DFT results

[RPBE//r2SCAN+rVV10] α-cristobalite SiO2(101) slab with 4.9 single Si–OH groups per square nanometer of surface, reaction O-SiH(NMe2)(OH)* + H2O → O-SiH(OH)2* + HNMe2 (co-reactant's ligand exchange; following O-H* + SiH(NMe2)3 → O-SiH(NMe2)2* + HNMe2 and then O-SiH(NMe2)2* + H2O → O-SiH(NMe2)(OH)* + HNMe2; the grafted Si is bonded to one O of the surface), lateral cell size 1.63 nm² (remark: r2SCAN+rVV10 missed its lab check on barriers; a higher saddle may lie on the way; the by-product is still bonded): Ea,rev (from adsorbed products) = 0.29 eV
[rev-vdW-DF2//r2SCAN+rVV10] Si(111) with one Br on each top Si atom, etch step F(g) → F (on the site's own Si), with none of the surface's bonds parted (the first reaction of F• near the Si-Si back bond of (*Si)3SiBr), A = 1.15 nm² per surface cell (remark: r2SCAN+rVV10 missed its lab check on barriers; a barrierless path may exist; another bond may react more easily; its electronic state is in doubt; semilocal DFT tends to lower or remove radicals' barriers; the etchant has already bound at the start; the saddle covers only part of the step; the saddle may be that of another motion): activation barrier in the reverse direction = 0.33 eV
[HISS] regular Si-O bond near the interface of SiO2 on 4H-SiC(11-20), 0.2 Å into the 4H-SiC from interface 1, total charge 0, reaction: Si-O + H2O → Si-OH + H-O (remark: one path at one site in one model; may include a change elsewhere in the stack; the products have a lower arrangement; not checked against measurements): energy of the transition state relative to the final state = 1.40 eV, reaction energy = 2.06 eV
[HISS] O vacancy near the interface in HfO2/SiO2/Si(110), 4.8 Å into the amorphous HfO2 from interface 2, the first interface of SiO2 with HfO2, total charge +1, reaction: H in the O vacancy → the vacancy + H on a nearby anion (remark: one path at one site in one model; the products have a lower arrangement; not checked against measurements): energy of the transition state relative to the final state = 0.33 eV, reaction energy = 2.70 eV
[RPBE//r2SCAN+rVV10] hydroxylated monoclinic-phase HfO2 (001), bridging OH site density 7.6 per nm², reaction O-H* + HfCl4 → O-HfCl3* + HCl (first ligand exchange), lateral cell area of 1.06 nm² (remark: r2SCAN+rVV10 missed its lab check on barriers; a higher saddle may lie on the way; a lower path may exist; the saddle covers only a later part of the step; the saddle covers only part of the step): activation energy of the reverse reaction starting from the adsorbed products = 0.74 eV
[hybrid DFT (HSE06)] interfacial Ge dangling bond (Si₂Ge back-bonds) at SiO2 on unstrained Si0.75Ge0.25(001), 0.9 Å into the Si0.75Ge0.25 from interface 1, total charge 0, reaction: Ge• + HCl → Ge-Cl + H (remark: one path at one site in one model; the released atom ends up bonded, not free; an end point may not be fully relaxed; more than one step, with one saddle converged; the path dips below its end; the products have a lower arrangement; not checked against measurements): energy of the transition state relative to the final state = 0.63 eV
[rev-vdW-DF2//r2SCAN+rVV10] β-PbF2(111), ligand transfer F* + Si(CH3)4 → CH3* + SiF(CH3)3, which hands CH3 to a top Pb atom (originally bonded to 7 F), 1.35 nm² cell (remark: r2SCAN+rVV10 missed its lab check on barriers; a lower path may exist; a surface atom is also pulled from its site; may include a rearrangement of the surface): Ea,rev (from the adsorbed products) = 1.11 eV
[HISS] a Ga dangling bond (backed by two As and one O) near the interface of Al2O3 on cation-terminated In0.5Ga0.5As(001), 0.5 Å into the In0.5Ga0.5As from interface 1, the upper cation-terminated (001) face of In0.5Ga0.5As against Al2O3, total charge 0, reaction: among the atoms of Ga-H + HCl, a step that breaks Cl-H and forms In-Cl, Al-O and H-H (remark: one path at one site in one model; a more direct path may be much lower; the H2 is bound to the site; an end point may not be fully relaxed; the products have a lower arrangement; not checked against measurements): energy of the transition state relative to the final state = 0.14 eV